Simulation summary

Formula & System & Theory & Remark & Isotropic ²⁵Mg hyperfine coupling a [MHz] & Axial ²⁵Mg hyperfine coupling b (A∥ = a + 2b) [MHz] \\
\hline
rock-salt magnesium oxide & pair made of an Al-for-Mg substitution and a Mg monovacancy, charge 0, spin 1/2, about Cs symmetry, nucleus: Mg with 6 O at 2.03 to 2.15 Å, 2.15 Å from the atom with the most spin, mean of 2 alike & HSE06 & HSE06, which gave the structure, may spread the hole too far; its structure isn't quite that of the measured centre; the isotropic part lacks core polarization & 2.18 & -0.23 \\